| compound | case | method | remark | result |
|---|---|---|---|---|
| amorphous oxide of In and Zn in the atomic ratio 5:1 | In atom (bonded to 5 O; to 6 O without the defect; 2.96 Å from the defect) at an O vacancy (charge +2; the missing O was bonded to 4 In; nearest metals In at 1.8 Å, In at 2.4 Å, In at 2.9 Å, In at 3.0 Å and Zn at 3.2 Å) | r2SCAN | such values missed their lab check, which had only other elements; a learned potential made the glass | ¹¹⁵In quadrupolar coupling constant C_Q 163 MHz; EFG asymmetry parameter η 0.81 |
| amorphous In-Ga oxide (In:Ga = 2:1) | In atom (bonded to 6 O at 2.08 to 2.36 Å) (the lower in coupling of 2 such), defect-free, quenched sample 4 | r2SCAN | such values missed their lab check, which had only other elements; a learned potential made the glass | ¹¹⁵In quadrupolar coupling constant C_Q -164 MHz; EFG asymmetry parameter η 0.40 |
| amorphous oxide of In and Ga in the atomic ratio 3:1 | In atom (bonded to 6 O; 3.15 Å from the defect) at interstitial H (charge +1; as a hydroxyl; nearest metals In at 2.4 Å, In at 2.4 Å, In at 2.8 Å, In at 2.9 Å and In at 2.9 Å) | r2SCAN | such values missed their lab check, which had only other elements; a learned potential made the glass | ¹¹⁵In quadrupolar coupling constant C_Q -281 MHz; EFG asymmetry parameter η 0.89 |
| In2O3 in the amorphous state | In atom (bonded to 6 O; 3.09 Å from the defect) at interstitial H (charge -1; as a hydroxyl; nearest metals In at 2.3 Å, In at 2.7 Å, In at 2.7 Å, In at 2.8 Å and In at 3.1 Å) | HSE06 on r2SCAN geometries | such values missed their lab check, which had only other elements; a learned potential made the glass; it may ionize in a larger cell; metals trap two of the electrons, and in HSE06 such forms are almost never as stable as charge +1; includes a lasting rearrangement of the glass | ¹¹⁵In quadrupolar coupling constant C_Q -339 MHz |
| amorphous oxide of In and Ga in the atomic ratio 1:1 | In atom (bonded to 5 O; 3.94 Å from the defect) at an O vacancy holding one H (charge -1; as H on metal; the missing O was bonded to 1 In and 2 Ga; nearest metals Ga at 1.6 Å, Ga at 1.6 Å, In at 2.3 Å, In at 3.4 Å and Ga at 3.6 Å) | LAK on r2SCAN geometries | such values missed their lab check, which had only other elements; a learned potential made the glass; metals trap two of the electrons, and in HSE06 such forms are almost never as stable as charge +1 | ¹¹⁵In quadrupolar coupling constant C_Q -307 MHz |
| amorphous InGaZnO_x (In/Ga/Zn molar ratio 3/1/1) | In atom (bonded to 5 O at 2.08 to 2.23 Å), pristine structure from quench run 7 | r2SCAN | such values missed their lab check, which had only other elements; a learned potential made the glass; the sign means little, as η is near 1 | ¹¹⁵In quadrupolar coupling constant C_Q 152 MHz; EFG asymmetry parameter η 0.96 |
| amorphous In-Ga-Zn oxide (In:Ga:Zn = 2:1:3) | In atom (with a share of the trapped electrons; neighbours O at 2.08, 2.30, 2.30, 2.37 and 2.51 Å; nearest metal In at 2.72 Å; 4.16 Å from the defect) at interstitial H (charge -1; as a hydroxyl; nearest metals Ga at 2.3 Å, Zn at 2.6 Å, Ga at 2.6 Å, In at 2.8 Å and In at 2.8 Å) | LAK on r2SCAN geometries | such values missed their lab check, which had only other elements; a learned potential made the glass; metals trap two of the electrons, and in HSE06 such forms are almost never as stable as charge +1; includes a lasting rearrangement of the glass | ¹¹⁵In quadrupolar coupling constant C_Q -456 MHz; EFG asymmetry parameter η 0.32 |
| amorphous InGaZnO_x (In/Ga/Zn molar ratio 3/1/2) | In atom (bonded to 6 O; 3.97 Å from the defect) at interstitial H (charge -1; as H on metal; nearest metals In at 1.8 Å, Zn at 2.0 Å, Ga at 2.7 Å, In at 2.8 Å and Zn at 2.9 Å) | HSE06 on r2SCAN geometries | such values missed their lab check, which had only other elements; a learned potential made the glass; usually not the lowest form at this charge; includes a lasting rearrangement of the glass | ¹¹⁵In quadrupolar coupling constant C_Q 186 MHz |